Relaxed structures from a DFT study of these cases:
- bulk wurtzite Al0.67Sc0.33N; ordered alloy with zigzag chains of the rarer cation, stress-free
- bulk fcc Pt; stress-free
- a shorted capacitor of wurtzite Al0.67Sc0.33N (0001) between Pt(111) electrodes; 8 cation planes thick, ordered alloy with zigzag chains of the rarer cation, fcc Pt strained to fit the film, abrupt single-domain model

They can include metastable forms, forms that only their symmetry keeps from distorting, and reference structures, such as a clean host or a free molecule. Many lattices were held, and may come from another functional. Learned potentials proposed many of the starting structures, and made any amorphous part.

A periodic stack of film and electrode (32 Al, 49 N, 40 Pt and 16 Sc atoms), relaxed in r2SCAN+rVV10 with its third lattice vector free:
137
Lattice="5.6364 0 0 0 9.8101 0 1.5092 -0.8857 31.6154" pbc="T T T"
Al 0.073 6.628 -0.003
N 0.138 0.423 1.48
N 2.966 1.801 1.869
N 0.128 3.217 1.885
N 5.719 6.679 1.886
N 2.904 8.054 1.883
N 2.715 4.94 1.991
Sc 1.971 0.028 2.495
Al 4.722 1.763 2.487
Al 1.92 3.265 2.47
Sc 4.767 4.915 2.469
Al 1.866 6.588 2.489
Al 4.603 7.964 2.642
N 5.471 9.605 2.685
N 4.646 1.82 4.382
N 1.836 3.142 4.366
N 1.773 6.67 4.387
N 4.555 7.896 4.497
N 4.853 4.872 4.617
N 2.069 0.008 4.698
Sc 5.559 -0.042 4.857
Al 2.878 1.706 5.02
Al 5.698 3.216 5.016
Sc 2.774 4.913 4.967
Al 5.658 6.529 5.065
Al 2.803 8.096 5.069
N 2.951 1.808 6.896
N 5.773 3.104 6.896
N 5.741 6.642 6.936
N 2.896 8.003 6.941
N 5.496 -0.026 7.093
N 2.698 4.901 7.113
Sc 1.954 0.009 7.358
Al 4.72 1.662 7.498
Al 1.9 3.218 7.522
Sc 4.785 4.865 7.45
Al 1.876 6.566 7.549
Al 4.693 8.106 7.504
N 4.638 1.769 9.381
N 1.816 3.112 9.396
N 1.808 6.664 9.418
N 4.627 8.004 9.387
N 2.047 -0.01 9.565
N 4.863 4.882 9.61
Sc 5.596 -0.021 9.878
Sc 2.771 4.889 9.926
Al 2.859 1.664 9.984
Al 5.677 3.198 10.004
Al 5.666 6.572 10.005
Al 2.851 8.12 9.984
N 2.936 1.772 11.865
N 5.755 3.097 11.879
N 5.745 6.676 11.881
N 2.929 8.014 11.868
N 5.511 -0.017 12.06
N 2.692 4.891 12.089
Sc 1.967 -0.012 12.364
Sc 4.793 4.886 12.371
Al 4.708 1.661 12.476
Al 1.891 3.201 12.482
Al 1.886 6.58 12.479
Al 4.702 8.116 12.477
N 4.632 1.765 14.358
N 1.815 3.102 14.363
N 1.811 6.679 14.36
N 4.629 8.013 14.36
N 2.049 -0.015 14.52
N 4.87 4.888 14.525
Sc 2.784 4.892 14.838
Sc 5.604 -0.017 14.85
Al 2.852 1.654 14.956
Al 5.669 3.214 14.954
Al 5.667 6.564 14.954
Al 2.849 8.125 14.957
N 2.92 1.754 16.84
N 5.736 3.113 16.839
N 5.735 6.661 16.839
N 2.917 8.022 16.842
N 5.493 -0.018 17.015
N 2.673 4.889 17.005
Al 1.886 3.212 17.443
Sc 4.767 4.887 17.448
Sc 1.952 -0.016 17.46
Al 4.702 1.659 17.454
Al 1.882 6.564 17.451
Al 4.702 8.116 17.452
Pt 5.776 0.006 19.814
Pt 1.563 2.468 19.839
Pt 4.376 2.45 19.84
Pt 2.957 4.914 19.818
Pt 1.558 7.346 19.846
Pt 4.383 7.368 19.847
Pt 2.979 0.002 19.935
Pt 5.793 4.91 19.932
Pt 5.77 1.613 22.129
Pt 4.347 4.086 22.149
Pt 2.95 6.517 22.15
Pt 1.533 8.985 22.146
Pt 2.952 1.637 22.157
Pt 1.553 4.069 22.166
Pt 5.773 6.535 22.174
Pt 4.378 8.967 22.169
Pt 1.544 0.834 24.39
Pt 4.368 0.817 24.367
Pt 2.973 3.265 24.39
Pt 5.786 3.266 24.367
Pt 1.559 5.693 24.4
Pt 4.371 5.726 24.418
Pt 2.969 8.169 24.374
Pt 5.796 8.158 24.394
Pt 5.711 0.003 26.557
Pt 3.003 0.075 26.577
Pt 4.425 2.428 26.591
Pt 2.927 4.87 26.623
Pt 5.812 4.938 26.638
Pt 1.616 7.274 26.577
Pt 1.572 2.471 26.666
Pt 4.388 7.354 26.667
Pt 1.551 8.989 28.529
Pt 4.379 4.057 28.674
Pt 5.855 1.519 28.925
Pt 3.048 1.749 28.979
Pt 3.068 6.373 28.985
Pt 5.891 6.663 28.979
Pt 4.227 8.956 28.968
Pt 1.394 4.059 29.058
N 6.126 1.073 30.926
N 3.771 -0.851 31.036
N 3.317 2.192 31.011
N 3.339 5.916 31.019
N 6.173 7.136 30.999
Sc 1.603 -0.788 31.094
N 6.509 4.08 31.149
Sc 4.348 4.053 31.369
Al 4.416 0.806 31.596
Al 1.575 2.408 31.607
Al 4.428 7.309 31.603
